Calculated properties

ZnInAsTe (space group R3m), Bi substituting for Te, 1 in 7 by HSE06 hybrid DFT -> computed widest gap near the Fermi level 0.622 eV, computed gap between filled and empty levels 0.000 eV